Calculated properties

monoclinic MgZnTe₂ in No. 8 by PBE+D3 => calculated minimum direct band gap 1.382 eV